{"compound": "reactant-side complex (gas-phase ligand exchange, WH(O)₂Cl + AlH₃ → WH₂(O)₂ + AlH₂Cl)", "system": "spin singlet", "method": "ωB97X-D3(BJ)", "r_Al–Cl (bond formed during the reaction) [Å]": 3.95, "bond order (Mayer) of the Al–Cl bond formed on going from reactants to products": 0.00}
{"compound": "the reactant complex of the gas-phase protolysis Al(CH3O)Cl2 + CH3OH → Al(CH3O)2Cl + HCl", "system": "singlet", "method": "ωB97X-D3(BJ)", "d(Al–Cl) for the bond broken by the reaction [Å]": 2.12, "Mayer bond order of the reaction's scissile Al–Cl bond": 1.11, "d(H–O) for the bond broken by the reaction [Å]": 0.97, "Mayer bond order of the reaction's scissile H–O bond": 0.93, "r_Al–O (bond formed during the reaction) [Å]": 1.91, "bond order (Mayer) of the Al–O bond formed on going from reactants to products": 0.57}
{"compound": "the product complex of the gas-phase ligand exchange IrCl3 + AlH(CH3)2 → IrHCl2 + Al(CH3)2Cl", "system": "triplet", "method": "ωB97X-D3(BJ)", "r_Al–Cl (bond formed during the reaction) [Å]": 2.16, "bond order (Mayer) of the Al–Cl bond formed on going from reactants to products": 1.02}
{"compound": "intermediate of the gas-phase ligand exchange Mo((CH3)3CN)2Cl2 + AlH3 → MoH((CH3)3CN)2Cl + AlH2Cl", "system": "singlet state, old and new bonds both present", "method": "ωB97X-D3(BJ)", "r_Al–Cl (bond formed during the reaction) [Å]": 2.21, "bond order (Mayer) of the Al–Cl bond formed on going from reactants to products": 0.76}
{"compound": "the transition state of the gas-phase protolysis Al(CH3)2Cl + HBr → Al(CH3)2Br + HCl", "system": "singlet path", "method": "ωB97X-D3(BJ)", "r(Al–Cl) for the bond being broken [Å]": 2.31, "bond order (Mayer) of the Al–Cl bond undergoing cleavage": 0.68, "r(H–Br) for the bond being broken [Å]": 1.66, "bond order (Mayer) of the H–Br bond undergoing cleavage": 0.51, "forming Al–Br bond length [Å]": 2.52, "Al–Br Mayer bond order (forming bond)": 0.57}
{"compound": "reactant complex of the gas-phase ligand exchange Ti(CH3)CpCl2 + Al(CH3)3 → Ti(CH3)2CpCl + Al(CH3)2Cl", "system": "spin singlet", "method": "ωB97X-D3(BJ)", "r_Al–Cl (bond formed during the reaction) [Å]": 2.53, "bond order (Mayer) of the Al–Cl bond formed on going from reactants to products": 0.32}
{"compound": "the reactant complex of the gas-phase ligand exchange IrCl(CO)3 + Al(C2H5)3 → Ir(C2H5)(CO)3 + Al(C2H5)2Cl", "system": "singlet", "method": "ωB97X-D3(BJ)", "r_Al–Cl (bond formed during the reaction) [Å]": 2.48, "bond order (Mayer) of the Al–Cl bond formed on going from reactants to products": 0.40}
{"compound": "the reactant complex of the gas-phase ligand exchange Co(tmeda)Cl2 + AlH(CH3)2 → CoH(tmeda)Cl + Al(CH3)2Cl", "system": "quartet; tmeda: tetramethylethylenediamine", "method": "ωB97X-D3(BJ)", "r_Al–Cl (bond formed during the reaction) [Å]": 2.37, "bond order (Mayer) of the Al–Cl bond formed on going from reactants to products": 0.52}
{"compound": "the transition state of the gas-phase ligand exchange GeH2Cl2 + AlH3 → GeH3Cl + AlH2Cl", "system": "singlet path", "method": "ωB97X-D3(BJ)", "forming Al–Cl bond length [Å]": 2.23, "Al–Cl Mayer bond order (forming bond)": 0.75}
{"compound": "the product complex of the gas-phase ligand exchange YCl3 + Al(N(CH3)2)3 → Y(N(CH3)2)Cl2 + Al(N(CH3)2)2Cl", "system": "singlet", "method": "ωB97X-D3(BJ)", "r_Al–Cl (bond formed during the reaction) [Å]": 2.13, "bond order (Mayer) of the Al–Cl bond formed on going from reactants to products": 1.17}
{"compound": "product complex of the gas-phase ligand exchange MoOCl3 + Al(N(CH3)2)3 → MoO(N(CH3)2)Cl2 + Al(N(CH3)2)2Cl", "system": "in the doublet electronic state", "method": "ωB97X-D3(BJ)", "r_Al–Cl (bond formed during the reaction) [Å]": 2.13, "bond order (Mayer) of the Al–Cl bond formed on going from reactants to products": 1.16}